How well do first-principles methods describe ErCo4B4 (P42/nmc)?

Lattice constant c. Calculations give 6.947 Å with DFT (PBE). Experiment gives 6.989 Å (298 K).

Lattice constant a. Calculations give 4.991 Å with DFT (PBE). Experiment gives 5.016 Å (298 K).